Calculated properties

vdW-DF3-opt1 run on B1 O4 V1 (I-4) finished: calculated lowest direct band-gap energy E_dir = 2.937 eV
PBEsol0 run on Ga1 In1 O4 Zn1 (R3m) finished: calculated energy gap = 3.62 eV; vs experiment: Ga1 In1 O4 Zn1 (phase not stated): band gap = 3.4 eV
r2SCAN+D3(BJ) run on Ge2SSe3 (Cm), -3.6% biaxial strain in the (001) plane, other dimensions held finished: half-trace of the in-plane stress tensor (compression negative) = -2.766 GPa
PBEsol run on Al1 Ba6 Ga1 O10 (I-42m) finished: density of states N(E) averaged over approximately E_F ± 0.4 eV = 0.894 states/eV per atom, polycrystalline shear modulus in the Voigt-Reuss-Hill approximation = 35.94 GPa, aggregate Young's modulus Y (VRH) = 93.32 GPa, maximum zone-centre vibrational frequency of the computational cell = 722.0 1/cm, E_mix (ref. Ba3AlO5 and Ba3GaO5, both I4/mcm) = 0.476 meV per atom, ν_VRH = 0.298
PET-OMat-S (machine-learned potential) run on Al1 C2 Ti1 (P-6m2) finished: lowest zone-center optical phonon frequency (negative if imaginary) = 242.4 1/cm
LDA run on Al1 B2 (P6/mmm) finished: lowest zone-center optical phonon frequency (negative if imaginary) = 303.6 1/cm
HSE06 run on Al5N4As (I-4m2) finished: V/N = 12.2 A^3/atom
revPBE0 run on Ba1 F1 La1 S2 (P4/nmm), -0.5% equibiaxial strain in (100) finished: V/N = 26.5 A^3/atom
r2SCAN run on Ba1 Cd1 Cl2 H2 O2 (P3m1) finished: calculated energy gap = 3.52 eV
SOGGA11 run on Cu2 Zr3 (I4/mmm), P = 4 GPa finished: density of states N(E) averaged over approximately E_F ± 0.2 eV = 0.811 states/eV per atom
MS2 run on C3 N1 Zr4 (Pm-3m), using the Ti4C3N cell parameters finished: density of states N(E) averaged over approximately E_F ± 0.2 eV = 0.173 states/eV per atom
r2SCAN run on Hf2 Mg2 Pd1 (I4/mmm) finished: density of states N(E) averaged over approximately E_F ± 0.2 eV = 0.958 states/eV per atom